1. Bi2 Te5 V1 (P4/mmm, #123): r2SCAN+rVV10 highest magnetic moment on any atom 2.57 μ_B, saturation magnetic polarisation Js 0.14 T, absolute value of the spin polarization at EF 8 %, min(E_non-FM) − EFM 39 meV per magnetic atom
2. Y3MnO6 (Cmc21): r2SCAN+U highest magnetic moment on any atom 3.16 μ_B, saturation magnetic polarisation Js 0.00 T, min(E_non-FM) − EFM -2 meV per magnetic atom
3. V5Ru2Pt3 (Cmmm): r2SCAN highest magnetic moment on any atom 1.34 μ_B, saturation magnetic polarisation Js 0.00 T, absolute value of the spin polarization at EF 0.00 %, min(E_non-FM) − EFM -71 meV per magnetic atom
4. Cu2Ti2O5 (C2/m): r2SCAN (remark: the magnetic order is undecided) highest magnetic moment on any atom 0.10 μ_B, saturation magnetic polarisation Js 0.00 T, absolute value of the spin polarization at EF 0.00 %
5. trinickel bis(arsenate) (R-3m, #166): r2SCAN+U highest magnetic moment on any atom 1.71 μ_B, saturation magnetic polarisation Js 0.00 T, min(E_non-FM) − EFM -7 meV per magnetic atom
6. Fe3Si5 (P-4n2): r2SCAN highest magnetic moment on any atom 0.90 μ_B, saturation magnetic polarisation Js 0.25 T, absolute value of the spin polarization at EF 100 %, min(E_non-FM) − EFM 42.1 meV per magnetic atom
7. Cu1 F2 Mg1 O1 (P2/m, #10): r2SCAN highest magnetic moment on any atom 0.60 μ_B, saturation magnetic polarisation Js 0.00 T, min(E_non-FM) − EFM -54 meV per magnetic atom
8. Al3 Co1 Pa2 (P6_3/mmc, #194): r2SCAN highest magnetic moment on any atom 1.14 μ_B, saturation magnetic polarisation Js 0.00 T, absolute value of the spin polarization at EF 46 %, min(E_non-FM) − EFM 11 meV per magnetic atom
9. V2FeIr (P-4m2): r2SCAN highest magnetic moment on any atom 2.93 μ_B, saturation magnetic polarisation Js 0.00 T, absolute value of the spin polarization at EF 0.00 %, min(E_non-FM) − EFM -17 meV per magnetic atom
10. F2 Li2 O4 P1 V1 (P2_1/m, #11): r2SCAN+U (remark: the magnetic order is undecided) highest magnetic moment on any atom 1.53 μ_B, saturation magnetic polarisation Js 0.19 T, min(E_non-FM) − EFM 0.0 meV per magnetic atom
11. Fe1 Nb1 Te2 (Pmna, #53): r2SCAN+rVV10 (remark: the magnetic order is undecided) highest magnetic moment on any atom 2.52 μ_B, saturation magnetic polarisation Js 0.26 T, absolute value of the spin polarization at EF 16 %, min(E_non-FM) − EFM 0.0 meV per magnetic atom
12. La2MnIrN4 (P4/mmm): r2SCAN highest magnetic moment on any atom 2.90 μ_B, saturation magnetic polarisation Js 0.00 T, absolute value of the spin polarization at EF 0.00 %, min(E_non-FM) − EFM -209 meV per magnetic atom